Computed values

Crystal  Symmetry  Case  Method  Result
LaMoO3  Pnma  -  r2SCAN+U  formation energy -2.96 eV per atom
anduoite (ruthenium diarsenide)  -  -  HSE06  computed least direct gap 1.55 eV
Sr4Sb2Se  Pbam  -  G0W0 with spin-orbit coupling  computed band gap 1.24 eV
Hf6NbN7  R-3  -  r2SCAN with the coupling to phonons  Sommerfeld coefficient γ in r2SCAN 22.35 mJ/(mol K²)
rock-salt magnesium sulfide  -  -  evGW0 from r2SCAN  least direct gap by evGW0 5.88 eV
BeGeN2  Pmc2_1  carriers: holes  PBEsol, with the gap widened to HSE06's  electronic permittivity with the gap widened to HSE06's 4.6; static permittivity with the gap widened to HSE06's 8.8
wurtzite BAs  P63mc  (10-10) surface  r2SCAN  ionization energy 4.82 eV
CoBe7  Fm-3m  -  r2SCAN  shear modulus 91 GPa; Young's modulus 225 GPa